First-principles data

According to PBEsol, Mn2PCl in P3m1, trigonal (ferromagnetic (11-20) planes stacked antiferromagnetically) has a magnetic moment of 0.00 μB per atom.
According to r2SCAN+rVV10, an isolated sheet of TiBr2 (uniaxially strained by +1.2% along a shortest lattice vector) (remark: doubtful: the gap is so narrow that the bands may be inverted) has a hole mass (harmonic mean over directions) of 2.161 m_e.
According to PET-OMAD-S (machine-learned potential), HfTaNb4N6 in Pm, monoclinic (uniaxial strain ∥ [010]: -3.6%) has a volume of 10.4 Å³ per atom.
At the EAM (force field) level, PtAgCuAl in Pmmm (-1.6% uniaxial strain along [010]) (remark: doubtful: it relaxed to a cell whose proportions differ from the given one's by over 8%) shows an energy relative to the unstrained cell of 1.110 meV/atom and a uniaxial stress, positive in tension of -1.496 GPa.